First-principles data

[PET-OMat-S (machine-learned potential)] Ag2BaS4Sn (C2/m, no. 12): lowest zone-centre optic mode frequency (negative when imaginary) = 40.97 cm⁻¹
[PET-OMat-S+D3(BJ) (machine-learned potential)] AlAsInSb (P3m1, no. 156), ε_[11-20] = +0.5%, uniaxial: lowest zone-centre optic mode frequency (negative when imaginary) = 35.00 cm⁻¹
[SevenNet-l3i5 (machine-learned potential)] InO3Sc (R3c, no. 161): lowest zone-centre optic mode frequency (negative when imaginary) = 134.1 cm⁻¹
[SevenNet-l3i5 (machine-learned potential)] CuO8Ta3 (Pmmn, no. 59): lowest zone-centre optic mode frequency (negative when imaginary) = -114.0 cm⁻¹